HSE06 predicts that Ba5Ti2N6 (#2) has a theoretical smallest valence-to-conduction band separation at the same k-point of 2.49 eV and a theoretical Eg (with SOC) of 2.42 eV.

HSE06 gives CmHTe (#187) a theoretical smallest valence-to-conduction band separation at the same k-point of 2.42 eV and a theoretical Eg (with SOC) of 1.96 eV.

HSE06 gives K3Mg2NiF9 (#164) a theoretical smallest valence-to-conduction band separation at the same k-point of 6.61 eV.

HSE06 predicts that CuInZrSe3 (#11) has a theoretical smallest valence-to-conduction band separation at the same k-point of 0.70 eV and a theoretical Eg (with SOC) of 0.62 eV.

HSE06 gives C18H15Cl3N2Zn (#2) a theoretical smallest valence-to-conduction band separation at the same k-point of 3.21 eV and a theoretical Eg (with SOC) of 3.20 eV.

r2SCAN+rVV10 predicts that RbTl2IrBr6 (#59) has a theoretical smallest valence-to-conduction band separation at the same k-point of 1.87 eV and a theoretical Eg (with SOC) of 1.60 eV.

HSE06 predicts that Cs3RbHg2Cl8 (#164) has a theoretical smallest valence-to-conduction band separation at the same k-point of 4.52 eV, a theoretical Eg (with SOC) of 4.46 eV and a theoretical smallest same-k valence-to-conduction gap with SOC of 4.46 eV.

HSE06 gives PbPa2O7 (#166) a theoretical smallest valence-to-conduction band separation at the same k-point of 2.47 eV, a theoretical Eg (with SOC) of 1.85 eV and a theoretical smallest same-k valence-to-conduction gap with SOC of 2.41 eV.

HSE06 predicts that LaCm3O4Cl4 (#38) has a theoretical smallest valence-to-conduction band separation at the same k-point of 5.70 eV and a theoretical Eg (with SOC) of 5.15 eV.

r2SCAN+rVV10 predicts that RbTl2ZnCl5 (#140) has a theoretical smallest valence-to-conduction band separation at the same k-point of 3.60 eV and a theoretical Eg (with SOC) of 3.33 eV.

HSE06 gives LiMn(HPO4)2 (P21212) a theoretical smallest valence-to-conduction band separation at the same k-point of 3.20 eV.

HSE06 gives LiCoN (#62) a theoretical smallest valence-to-conduction band separation at the same k-point of 1.23 eV.

HSE06 predicts that Pb2Ti3O8 (#12) has a theoretical smallest valence-to-conduction band separation at the same k-point of 3.00 eV, a theoretical Eg (with SOC) of 2.72 eV and a theoretical smallest same-k valence-to-conduction gap with SOC of 2.96 eV.

HSE06 predicts that CsRbFeBr4 (#2) has a theoretical smallest valence-to-conduction band separation at the same k-point of 3.57 eV.

HSE06 predicts that Sr2ZrIrO6 (#87) has a theoretical smallest valence-to-conduction band separation at the same k-point of 1.00 eV.

HSE06 predicts that Na3CeNp2Te6 (#12) has a theoretical smallest valence-to-conduction band separation at the same k-point of 1.80 eV.

HSE06 gives KBa2CoO4 (#139) a theoretical smallest valence-to-conduction band separation at the same k-point of 3.57 eV.

HSE06 predicts that Ca3MoN3 (#63) has a theoretical smallest valence-to-conduction band separation at the same k-point of 0.68 eV.

HSE06 gives K2TlCeCl6 (#14) a theoretical smallest valence-to-conduction band separation at the same k-point of 4.79 eV.

HSE06 gives Rb2U2HfTe6 (C2/m) a theoretical smallest valence-to-conduction band separation at the same k-point of 0.82 eV.

r2SCAN+rVV10 predicts that K6MnTe4 (P63mc) has a theoretical smallest valence-to-conduction band separation at the same k-point of 1.99 eV and a theoretical Eg (with SOC) of 1.90 eV.

HSE06 predicts that CaEuAsCl (#160) has a theoretical smallest valence-to-conduction band separation at the same k-point of 1.43 eV.

HSE06 predicts that BiZrNbO6 (#163) has a theoretical smallest valence-to-conduction band separation at the same k-point of 3.50 eV, a theoretical Eg (with SOC) of 2.65 eV and a theoretical smallest same-k valence-to-conduction gap with SOC of 2.87 eV.

HSE06 predicts that Sr2CdP2 (Cmc21) has a theoretical smallest valence-to-conduction band separation at the same k-point of 1.66 eV and a theoretical Eg (with SOC) of 1.66 eV.